crystal, symmetry, method, result
NbV2Mo2, R-3m, r2SCAN meta-GGA, "ω_p 5.27 eV; RMS Fermi velocity 4.58 ×10⁵ m/s; ρ_0 × λ 8.87 ×10⁻¹⁶ Ω m²; plasma frequency along the direction where it is lowest 5.22 eV; ω_p,max 5.37 eV; electrical resistivity times electron mean free path (ρ·λ) for transport along the best axis 8.75 ×10⁻¹⁶ Ω m²"
U₅Mo₁₀B₂₄ (uranium molybdenum boride), Pmmn, r2SCAN meta-GGA, "ω_p 1.05 eV; RMS Fermi velocity 1.10 ×10⁵ m/s; ρ_0 × λ 58.2 ×10⁻¹⁶ Ω m²; plasma frequency along the direction where it is lowest 0.66 eV; ω_p,max 1.48 eV; electrical resistivity times electron mean free path (ρ·λ) for transport along the best axis 33.9 ×10⁻¹⁶ Ω m²"
G-phase Ti₆Co₇Al₁₆, -, r2SCAN meta-GGA, ω_p 1.69 eV; RMS Fermi velocity 1.57 ×10⁵ m/s; ρ_0 × λ 30.0 ×10⁻¹⁶ Ω m²; transport spin polarization -10 %
intermetallic CaCuSn₄, Cmcm, r2SCAN meta-GGA, "ω_p 5.78 eV; RMS Fermi velocity 9.02 ×10⁵ m/s; ρ_0 × λ 14.1 ×10⁻¹⁶ Ω m²; plasma frequency along the direction where it is lowest 3.14 eV; ω_p,max 7.50 eV; electrical resistivity times electron mean free path (ρ·λ) for transport along the best axis 8.88 ×10⁻¹⁶ Ω m²"
intermetallic Zr₂Fe₂Ga, P4/mbm, r2SCAN meta-GGA, "ω_p 3.60 eV; RMS Fermi velocity 3.18 ×10⁵ m/s; ρ_0 × λ 13.4 ×10⁻¹⁶ Ω m²; plasma frequency along the direction where it is lowest 3.17 eV; ω_p,max 4.34 eV; electrical resistivity times electron mean free path (ρ·λ) for transport along the best axis 9.79 ×10⁻¹⁶ Ω m²"
intermetallic CaZrTiIr₂, I-4m2, r2SCAN meta-GGA, "ω_p 3.52 eV; RMS Fermi velocity 3.64 ×10⁵ m/s; ρ_0 × λ 16.1 ×10⁻¹⁶ Ω m²; plasma frequency along the direction where it is lowest 3.12 eV; ω_p,max 4.20 eV; electrical resistivity times electron mean free path (ρ·λ) for transport along the best axis 12.1 ×10⁻¹⁶ Ω m²"
YInGe₂ (yttrium indium germanide), P4/mmm, r2SCAN meta-GGA, "ω_p 7.82 eV; RMS Fermi velocity 10.8 ×10⁵ m/s; ρ_0 × λ 9.30 ×10⁻¹⁶ Ω m²; plasma frequency along the direction where it is lowest 7.27 eV; ω_p,max 8.08 eV; electrical resistivity times electron mean free path (ρ·λ) for transport along the best axis 8.66 ×10⁻¹⁶ Ω m²"
La₂AuSi₂ (lanthanum gold silicide), C2/m, r2SCAN meta-GGA, "ω_p 1.70 eV; RMS Fermi velocity 2.43 ×10⁵ m/s; ρ_0 × λ 46.7 ×10⁻¹⁶ Ω m²; plasma frequency along the direction where it is lowest 1.62 eV; ω_p,max 1.75 eV; electrical resistivity times electron mean free path (ρ·λ) for transport along the best axis 40.5 ×10⁻¹⁶ Ω m²"